Simulation summary

* Al$_8$SiO$_{14}$ (100) [Pmc2$_1$, No. 26], atoms: as cut: DFT-r2SCAN (remark: a learned potential puts a cut that couldn't be used 0.58 J/m² lower) ionization potential (semilocal DFT) 5.85 eV, depth of the conduction band minimum below the vacuum level in semilocal DFT 1.81 eV
* TmCuAgIn intermetallic [F$\bar{4}$3m, No. 216]: DFT-r2SCAN crystallographic density D$_x$ 10.00 g/cm³, decomposition energy ΔE$_d$ (compound minus competing phases) 48 meV/atom, DOS at the Fermi level 0.33 per eV per atom
* cementite-type Pd$_3$Si: DFT-r2SCAN crystallographic density D$_x$ 9.94 g/cm³, decomposition energy ΔE$_d$ (compound minus competing phases) -52 meV/atom, cohesive energy E$_c$ 4.85 eV/atom, DOS at the Fermi level 0.20 per eV per atom; vs experiment: density = 10.12 g/cm³ (Fe3C type)
* Y$_2$Sc$_3$Rh$_2$ intermetallic [C2/c, No. 15], (20$\bar{1}$) slab: DFT-r2SCAN surface formation energy 1.3 J/m^2
* indium manganite (MnInO$_3$) [P6$_3$cm, No. 185]: DFT-r2SCAN E$_{form}$ -2.0 eV/atom
* B20 cobalt monogermanide (210), no spin: DFT-r2SCAN work function φ 4.8 eV
* C15 HfFe$_2$ [Fd$\bar{3}$m, No. 227]: DFT-r2SCAN crystallographic density D$_x$ 11.16 g/cm³, decomposition energy ΔE$_d$ (compound minus competing phases) -111 meV/atom, cohesive energy E$_c$ 5.52 eV/atom, DOS at the Fermi level 0.47 per eV per atom
* La2Pd3Ga2 [Cmcm], (111) surface: DFT-r2SCAN surface formation energy 1.1 J/m^2
* Sc2InSe [P63/mmc], neutral Se vacancy, Se-rich: DFT-r2SCAN E$_f$ 4.7 eV
* magnesium tantalum nitride MgTa$_2$N$_4$ [Cmcm, No. 63], neutral Ta vacancy: DFT-r2SCAN vacancy-induced change in total magnetic moment 0.00 μB
* thortveitite-type scandium pyrogermanate: HSEsol E$_{form}$ -2.7 eV/atom
* Y$_4$N$_3$S [R$\bar{3}$m, No. 166]: DFT-r2SCAN G 101 GPa, elastic modulus 246 GPa
* Cd$_2$TeO$_5$ [C2/c, No. 15]: DFT-HSE06 calculated minimum vertical gap between the valence and conduction bands 2.29 eV, calculated fundamental gap including spin–orbit effects 2.29 eV
* lutetium copper oxide LuCuO$_3$ [Pnma, No. 62], (100) slab: r²SCAN+U surface formation energy 1.2 J/m^2
* LuWO4 [P2/c], neutral O vacancy: r²SCAN+U vacancy-induced change in total magnetic moment 2 μB
* wurtzite zinc oxide: a search for hops corrected in HSE06 (with a learned potential, which alone relaxed some or all structures) (remark: here with no correction for the supercell's size) HSE06 hybrid-functional 3D percolation barrier for oxygen vacancy hopping 1.56 eV
* Hf4TaN4 [I4/m], (101) surface: DFT (LDA) work function φ 3.6 eV
* CaPtCu4 [P-6m2], (0001) surface, slab: large: RPBE E$_{ad}$ of O using RPBE 0.105 eV
* calcium stannate (CaSnO$_3$) [R$\bar{3}$, No. 148]: a fit to the RPA's screening (on r²SCAN's bands) screening parameter μ 1.42 Å⁻¹
* ScIn(PO$_4$)$_2$ [I$\bar{4}$m2, No. 119]: DFT-HSE06 calculated minimum vertical gap between the valence and conduction bands 5.96 eV, calculated fundamental gap including spin–orbit effects 5.96 eV, crystallographic density D$_x$ 4.50 g/cm³, decomposition energy ΔE$_d$ (compound minus competing phases) 28 meV/atom
* yttrium cadmium sulfide Y$_4$CdS$_2$ [Cmcm, No. 63]: DFT-PBEsol G 33 GPa, elastic modulus 86 GPa
* beta-Mn$_3$Al$_9$Si: DFT-r2SCAN rms Fermi velocity 4.26 10⁵ m/s, plasma frequency along the a axis 3.57 eV, ω$_p$ (E ∥ b) 3.57 eV, ħω_p,c 3.44 eV
* zirconium nitride Zr$_4$N$_5$ [I4/m, No. 87]: DFT-r2SCAN volume per atom 13 A^3/atom
* fergusonite lutetium niobate: r²SCAN+rVV10 volume per atom 12 A^3/atom
* TaSn$_2$ intermetallic [Fddd, No. 70], (011) slab: DFT (LDA) work function φ 4.4 eV
* SrCa(CO3)2 [Pmc21], (001) surface: DFT-r2SCAN (remark: may be polar) surface formation energy 0.9 J/m^2
* Zr2Ir3Si5 [Ibam]: DFT-r2SCAN crystallographic density D$_x$ 9.52 g/cm³, decomposition energy ΔE$_d$ (compound minus competing phases) 4 meV/atom, cohesive energy E$_c$ 6.51 eV/atom, DOS at the Fermi level 0.23 per eV per atom
* Ag$_8$Cu$_8$Hg$_7$MnGe$_8$S$_{32}$ [I$\bar{4}$, No. 82]: r²SCANh calculated band-gap energy 1.0 eV
* Sc$_2$GeTe [R3m, No. 160], no spin: DFT-r2SCAN E$_{form}$ -1.1 eV/atom
* HfO2 [Pca21]: r²SCAN, of the electrons alone, at long wavelengths optical index n 2.168, Δn 0.052; vs experiment: HfO2 (phase not stated): refractive index = 1.95 (infrared)
* calcium magnesium tungstate (Ca$_2$MgWO$_6$) [P2$_1$/c, No. 14], (001) slab: DFT-r2SCAN surface formation energy 1.4 J/m^2
* ordered Cd$_{0.2}$Zn$_{0.8}$S [Cmc2$_1$, No. 36]: DFT-r2SCAN E$_{form}$ -0.9 eV/atom